Computed values

crystal	system	method	remark	log10 k_des (k_des in s⁻¹) for desorption of the intact molecule at 150 °C	log10 k_des (k_des in s⁻¹) for desorption of the intact molecule at 250 °C	log10 k_des (k_des in s⁻¹) for desorption of the intact molecule at 350 °C	log10 k_des (k_des in s⁻¹) for desorption of the intact molecule at 450 °C
amorphous SiO2 with 4.1 OH per nm²	H2 adsorbed on a full inhibitor layer of (dimethylamino)trimethylsilane (bound by SiMe3(NMe2) + H* → SiC3H9* + C2H7N; 2.8 per nm²), 1.45 nm² cell	transition-state theory on optB88-vdW//r2SCAN+rVV10	r2SCAN+rVV10 missed its lab check on layers' densities and losses; one patch of a glass that a learned potential made; the slab has a lower form	11.7	11.6	11.5	11.4